First-principles data

Formula	Space group	Case	Theory	Result
Ag2Ga	P-62m	(10-10) surface, ending in half a plane of Ag2Ga over Ag	r2SCAN meta-GGA	work function 4.35 eV
CsBiGeS4	P21/c	(010) surface, ending in half a plane of S over half a plane of S, S, Bi, Ge, Cs2S2, Ge, Bi, S and 2 S	r²SCAN+rVV10	surface energy 0.34 J/m2